## formation of the TaCl4⁺/H⁻ ion pair in electron collisions with free TaHCl4 molecules
r2SCAN-D4//ωB97X-D3(BJ) results
remark: not checked against measurements
0 K thermochemical limit for the reaction: 8.83 eV

## the gas-phase ion-pair formation e⁻ + WO2(OEt)2 → WO(OEt)2⁺ + O⁻ + e⁻
B2GP-PLYP-D3(BJ)//ωB97X-D3(BJ) results
remark: not checked against measurements
0 K thermochemical limit for the reaction: 12.68 eV

## dissociative electron ionization of gaseous RuH2(CO)2 to CO, rearranged RuH2(CO)⁺ and 2e⁻
B2GP-PLYP-D3(BJ)//ωB97X-D3(BJ) results
remark: not checked against measurements; a ground state's spin is unsure
0 K thermochemical limit for the reaction: 10.09 eV

## gas-phase ion-pair formation e⁻ + P(OEt)2 → P(OEt)⁻ + OEt⁺ (rearranged) + e⁻
CCSD(T)//ωB97X-D3(BJ) results
remark: not checked against measurements
0 K thermochemical limit for the reaction: 9.25 eV

## gas-phase dissociative electron attachment e⁻ + BCl(NEtMe) → BCl + NEtMe⁻
r2SCAN-D4//ωB97X-D3(BJ) results
remark: not checked against measurements
0 K thermochemical limit for the reaction: 3.33 eV

## gas-phase EI fragmentation CH3CF2CH3 + e⁻ → [CH3CFCH3]⁺ + F + 2e⁻, parent molecule: 2,2-difluoropropane
PBE0-D3(BJ)//ωB97X-D3(BJ) results
0 K thermochemical limit for the reaction: 12.13 eV

## gas-phase dissociative ionization e⁻ + Al(iPr) → Al + iPr⁺ + 2 e⁻
PBE0-D3(BJ)//ωB97X-D3(BJ) results
remark: not checked against measurements
0 K thermochemical limit for the reaction: 9.79 eV

## GeH2Br⁻ + H dissociation channel of electron attachment to an isolated GeH3Br molecule
B2GP-PLYP-D3(BJ)//ωB97X-D3(BJ) results
remark: not checked against measurements
0 K thermochemical limit for the reaction: 1.08 eV